Simulation summary

Calculations on a neutral arsenic vacancy (V_As) (next to 4 As, 4 Nb and 1 Ti) in As₂NbSi₂Ti in P4mm (24-atom cell) with HISS yield a DOS within ~0.4 eV of EF of 0.293 states/eV per atom.
Calculations on a substitutional vanadium impurity at the niobium site in M-yttrium orthoniobate (1 in 4) with DFT (PBEsol) yield an energy of substitution of 1.3 eV.
With r2SCAN meta-GGA, we obtain for In substituting for Cd in Ca2CdBi2 in Cmc21 (1 in 6) a unit cell dimension a of 4.773 Å, a b-axis lattice constant of 17.83 Å, a cell length c of 7.434 Å, a mean dopant-site bond length (CN = 4) of 3.009 Å and an atomic volume change ΔΩ/Ω0 of 0.372 %.
Calculations on tetragonal barium dioxide in I4/mmm with GLLB-SC yield a calculated energy band gap of 5.4 eV.